DFT results

RhAgIO₆ (space group P3̄1c)
functional: r2SCAN
plasma frequency: 0.92 eV
Fermi velocity vF (rms): 1.29 ×10⁵ m/s
interconnect figure of merit ρλ: 82.2 ×10⁻¹⁶ Ω m²
smallest intraband plasma frequency: 0.80 eV
largest principal plasma frequency: 1.11 eV
resistivity scaling figure of merit ρλ for the best axis: 58.9 ×10⁻¹⁶ Ω m²